Simulation summary

Compound, Space group, Theory, Remark, Result
monoclinic LiTlPuCl₅, C2/c, r2SCAN+U, -, number of electrons in occupied 3p states per Cl atom 5.5; mean energy of the filled chlorine 3p states measured from the valence band edge -2.67 eV
tetragonal Sr₂Pt₃AlSi₄, P4̄m2, r2SCAN, "metallic, and in good metals electrons carry most of the heat", "Pugh ratio (K/G) 2.35; compressional wave velocity 4.78 km/s; transverse elastic wave velocity vt 2.49 km/s; Debye velocity 2.78 km/s; T_Debye 314 K; κph,min 0.78 W/(m·K)"
orthorhombic Sr₂GeS₄, Pnma, r2SCAN+rVV10, -, effective mass of holes in the b direction 1.2 m₀; hole effective mass along the c axis 1.8 m₀; mh* along a 10 m₀
cubic YHfRhIr, F4̄3m, r2SCAN, -, unscreened intraband plasma energy 5.75 eV; lowest plasmon energy ħω_pl 11.00 eV; Q_LSP (−ε′/ε″) at 633 nm 0.49; solar absorptance of an opaque sample 41 %; luminous transmittance of a 10 nm thick film 44 %; average interband ε₂ between 800 and 2500 nm 30